Simulation summary

Q: What does r2SCAN+U give for Fe2MnO4 (space group Pm)?
A: The formation energy per atom is -1.81 eV per atom.
Experimentally, Fe2MnO4 (spinel, Fd-3m) has a formation enthalpy of -292.8 kcal/mol, or -1.814 eV/atom (298 K, galvanic cell EMF).

Task: estimate the r2SCAN+rVV10 result for InCr2BS6 (space group P21/m).
Answer: formation energy per atom -0.77 eV per atom

Task: estimate the DFT (r2SCAN) result for TaB6 (space group P63/mmc).
Answer: formation energy per atom 0.03 eV per atom

Task: estimate the r2SCAN+rVV10 result for CCl7Tc (space group P-1).
Answer: formation energy per atom -0.70 eV per atom

Task: estimate the r2SCAN+rVV10 result for InS5TbZr (space group C2/m).
Answer: formation energy per atom -1.64 eV per atom

Task: estimate the DFT (r2SCAN) result for Al4Si3 (space group Pmma).
Answer: formation energy per atom 0.13 eV per atom

Q: What does HSE06+D3 give for Cl3CrH4N (space group Cc)?
A: The formation energy per atom is -1.00 eV per atom.

Task: estimate the DFT (r2SCAN) result for AlN4TaTi (space group Cmc2_1).
Answer: formation energy per atom -1.38 eV per atom

Q: What does HSE06+D3 give for SeSnSr4Te4 (space group R3m)?
A: The formation energy per atom is -1.71 eV per atom.

Task: estimate the DFT (r2SCAN) result for BaI6Ru (space group P-1).
Answer: formation energy per atom -0.77 eV per atom

Task: estimate the DFT (r2SCAN) result for CaMnO2 (space group I-42d).
Answer: formation energy per atom -2.45 eV per atom

Task: estimate the r2SCAN+rVV10 result for Bi2O4Sn (space group P1).
Answer: formation energy per atom -1.43 eV per atom

Task: estimate the DFT (r2SCAN) result for CNiV (space group P4/nmm).
Answer: formation energy per atom -0.31 eV per atom

Task: estimate the DFT (r2SCAN) result for Cu2GaGe (space group P2_1).
Answer: formation energy per atom 0.08 eV per atom

Task: estimate the DFT (r2SCAN) result for ZnHfRuO6 (space group P-421m).
Answer: formation energy per atom -1.95 eV per atom

Q: What does DFT (r2SCAN) give for AuFeS4Sr2 (space group C2/c)?
A: The formation energy per atom is -1.41 eV per atom.

Task: estimate the DFT (r2SCAN) result for Ga2HfIn (space group Pmm2) (no spin).
Answer: formation energy per atom -0.36 eV per atom

Task: estimate the r2SCAN+rVV10 result for C4Hf2O12 (space group P2_1/c).
Answer: formation energy per atom -2.13 eV per atom

Task: estimate the DFT (r2SCAN) result for BaO6TiY2 (space group Pnma).
Answer: formation energy per atom -3.56 eV per atom

Q: What does r2SCAN+rVV10 give for As3Au5Ge2 (space group P-1)?
A: The formation energy per atom is -0.05 eV per atom.

Q: What does DFT (r2SCAN) give for Mn5Sn (space group P-62m)?
A: The formation energy per atom is 0.01 eV per atom.

Task: estimate the r2SCAN+rVV10 result for FeMgMnS3 (space group P4/nmm).
Answer: formation energy per atom -0.89 eV per atom

Task: estimate the DFT (r2SCAN) result for YB3C3 (space group Pm-3n).
Answer: formation energy per atom -0.11 eV per atom

Task: estimate the DFT (r2SCAN) result for AlHf2O3 (space group P-1).
Answer: formation energy per atom -2.89 eV per atom

Q: What does r2SCAN+rVV10 give for Ag6Au2STe3 (space group C2)?
A: The formation energy per atom is -0.08 eV per atom.

Task: estimate the DFT (r2SCAN) result for Ti4O3N2 (space group P4/nmm).
Answer: formation energy per atom -2.62 eV per atom

Q: What does DFT (r2SCAN) give for KCuMnS2 (space group I-4m2)?
A: The formation energy per atom is -1.04 eV per atom.

Q: What does DFT (r2SCAN) give for FNbO2 (space group C2/c)?
A: The formation energy per atom is -3.03 eV per atom.

Task: estimate the DFT (r2SCAN) result for CuIn5Sr (space group I4mm) (no spin).
Answer: formation energy per atom -0.25 eV per atom

Task: estimate the r2SCAN+rVV10 result for AgAu6Cd2In (space group Pmmm) (no spin).
Answer: formation energy per atom -0.15 eV per atom

Q: What does DFT (r2SCAN) give for Cu2TiO4 (space group Imma)?
A: The formation energy per atom is -1.75 eV per atom.

Task: estimate the DFT (r2SCAN) result for Be2Co (space group P6/mmm) (no spin).
Answer: formation energy per atom -0.17 eV per atom